Calculated properties

MgRuFeP2 in No. 119
functional: TM
mean density of states in a window of roughly ±0.4 eV centred on EF: 0.539 states/eV per atom

1T-TiSe2, substitutional Sc impurity at the Ti site (ScTi), sublattice concentration 1/9
functional: N12
mean density of states in a window of roughly ±0.4 eV centred on EF: 0.303 states/eV per atom

Pt3Cu in Cmmm, neutral Cu-on-Pt antisite (next to 4 Cu and 8 Pt), 32-atom cell
functional: HISS
mean density of states in a window of roughly ±0.4 eV centred on EF: 0.548 states/eV per atom

CaCu2Bi2O4Se2 in No. 139, neutral vacancy on the Bi sublattice (VBi), 33-atom supercell
functional: r2SCAN meta-GGA
mean density of states in a window of roughly ±0.4 eV centred on EF: 0.695 states/eV per atom

PdZn3 in No. 139
functional: optPBE-vdW
mean density of states in a window of roughly ±0.4 eV centred on EF: 0.233 states/eV per atom

Ba4Ir2AlGa in No. 6
functional: r2SCAN+SOC
mean density of states in a window of roughly ±0.4 eV centred on EF: 0.890 states/eV per atom

TiMnTe4 in No. 164
functional: PBEsol+SOC
mean density of states in a window of roughly ±0.4 eV centred on EF: 0.665 states/eV per atom
maximum atom-resolved spin moment: 3.018 μB
maximum on-site orbital magnetic moment (absolute value): 0.075 μB

MgHfCuZn in F-43m, neutral Mg vacancy, 32-atom cell
functional: r2SCAN+SOC
mean density of states in a window of roughly ±0.4 eV centred on EF: 0.362 states/eV per atom